DFT results

Within r2SCAN+U, Fe17V2O4(PO4)11 [P1] is found to have a V/N of 11.7 Å³/atom.

NdYB2N4 [P1] was studied in r2SCAN, where its modulus of rigidity (G) equals 77 GPa and its Young's modulus equals 199 GPa.

the Mg12Zn7Al2(113) surface [Cmmm, orthorhombic] was studied in r2SCAN, where its surface energy γ equals 0.81 J/m2.

Within HSE06, LiCd2Zn2AlS6 [P1, triclinic] is found to have a calculated band gap of 3.33 eV.

Bi6Mg26Th4O43 [P-1] was studied in r2SCAN+U, where its modulus of rigidity (G) equals 74 GPa and its Young's modulus equals 181 GPa.

A neutral Te vacancy in Ba2CdTe3 [Pnma] (Te-rich) was studied in r2SCAN+rVV10, where its defect formation enthalpy ΔHf equals 2.59 eV.

Within HSE06, Y7ScO12 [R-3] is found to have a magnetic moment per atom of 0.00 μB/atom.

the Sc2B3C(101) surface [Fmmm, orthorhombic] was studied in r2SCAN, where its surface energy γ equals 2.34 J/m2.

SrSn2O3 [Pcca, orthorhombic] was studied in r2SCAN+rVV10, where its formation enthalpy equals -2.00 eV/atom.

Lu2Si2O7 [P4_32_12, tetragonal] was studied in DD-r2SCANH with spin-orbit coupling, where its Eg^dir − Eg (DD-r2SCANH) equals 0.12 eV.

Within band alignment in G0W0 (on r2SCAN's bands), the zinc-blende ScP(110) surface is found to have a G0W0 ionization potential of 6.17 eV and an EA (G0W0, most stable surface) of 3.57 eV.

Within r2SCAN+U, SrTi16V7O40 [P-1, triclinic] is found to have a V/N of 10.9 Å³/atom.

Within r2SCAN, the HgSc2Se4(111) surface [Fd-3m, cubic] is found to have a surface energy γ of 0.55 J/m2.

Within r2SCAN, NiBe [Cmcm, orthorhombic] is found to have a density ρ of 6.35 g/cm^3, a formation energy with respect to competing phases of 121 meV per atom, a crystal binding energy relative to isolated atoms of 4.57 eV/atom and a total DOS at the Fermi energy of 0.38 per eV per atom. When NiBe (Pm-3m) is measured, the density is 6.252 g/cm³ (X-ray density).

Within r2SCAN, LiLa4Cu3O4Se4 [P-42m, tetragonal] is found to have a magnetic moment per atom of 0.00 μB/atom.

(N2)(N2O4) [P2_1/c, monoclinic] was studied in HSE06, where its calculated smallest valence-to-conduction band separation at the same k-point equals 4.67 eV.